Simulation summary

half-Heusler NbCoSb
functional: r2SCAN+rVV10
incompressibility: 173 GPa

MgCN₂ (R-3m, #166)
functional: an optimally tuned hybrid
calculated band gap: 6.52 eV

Sc5Bi4Te (I4/m)
functional: r2SCAN+rVV10
surface energy γ of the lowest-energy face in its most stable termination: 0.62 J/m^2
electron work function for the energetically most favorable surface orientation and termination: 3.87 eV

YBiTe₃ (R3m, #160)
functional: G0W0 with spin-orbit coupling
calculated band gap: 0.38 eV

La2NiTiO6 (P21/c)
functional: r2SCAN+U+rVV10
V/N: 12.1 Å^3/atom

HfNbB₃(151) (Cmcm, #63)
functional: r2SCAN meta-GGA
surface energy γ: 3.17 J/m^2

Li₅Cu₂Ni₃O₁₀(-111) (P-1, #2)
functional: r2SCAN meta-GGA
E_vac − E_VBM: 5.44 eV

Sc₂Ge₂O₇ (Fd-3m, #227)
functional: DD-r2SCANH with spin-orbit coupling
calculated band gap: 6.49 eV

Sr8BeMn3Ge8O4S24 (I-4)
functional: r2SCAN meta-GGA
modulus of rigidity (G): 22 GPa
tensile modulus: 57 GPa

TiSn₉O₂₀ (C2/m, #12)
functional: r2SCAN meta-GGA
E_form: -2.00 eV per atom

ZnBe₂Se₃ (Cc, #9), nitrogen at the selenium position
functional: a hydrogen-like model (on r2SCAN's band mass)
remark: a hydrogen-like estimate
EA − EV: 0.10 eV
deepest defect transition level, from the nearer of the VBM and CBM: 0.10 eV

YB₄(221) (P4/mbm, #127)
functional: r2SCAN meta-GGA
surface energy γ: 1.98 J/m^2

CaPt₂Zn₄ (I4/mmm, #139)
functional: r2SCAN meta-GGA
modulus of rigidity (G): 44 GPa
tensile modulus: 117 GPa

Sc₃CO₂ (Immm, #71)
functional: r2SCAN meta-GGA
E_form: -2.56 eV per atom

La₂Co₂Ag (Cmmm, #65)
functional: r2SCAN meta-GGA
incompressibility: 57 GPa

Y₂TaRu₅B₂ (P4/mbm, #127)
functional: r2SCAN meta-GGA
total magnetic moment per atom: 0.00 Bohr magnetons per atom

YSbSe₃ (P2₁/m, #11)
functional: TASK
TASK-calculated energy separation between the lowest direct gap and the fundamental gap: 0.38 eV

K₂AgP (Cmcm, #63)
functional: r2SCAN+rVV10
E_form: -0.44 eV per atom

ScZr (P-6m2, #187)
functional: a calculation of the electrons' pair interaction (RPA screening on LDA's bands, with Morel-Anderson retardation)
renormalised Coulomb pseudopotential (phonon energy 25 meV): 0.16

Cu₂HgO₄ (I4₁/a, #88)
functional: r2SCAN+U
incompressibility: 142 GPa

CuIn₂₄Si₁₁S₃₆ (P1, #1)
functional: HSE06 hybrid DFT
calculated band gap: 0.30 eV

LiBiSi₂O₆ (C2/c, #15)
functional: r2SCAN meta-GGA
density: 5.25 g/cm³
energy relative to competing phases: 28 meV per atom
E_coh per atom: 5.53 eV per atom

Mg4NiSn (Immm), (010) surface, no spin
functional: r2SCAN meta-GGA
surface energy γ: 0.68 J/m^2

chalcopyrite-type ZnGeP₂, tin at the phosphorus position
functional: r2SCAN, against HSE06's band edges
EA − EV: 0.93 eV
deepest defect transition level, from the nearer of the VBM and CBM: 0.93 eV
defect-related photoluminescence (PL) peak energy: 0.78 eV
classical energy barrier to non-radiative capture at the defect: 0.85 eV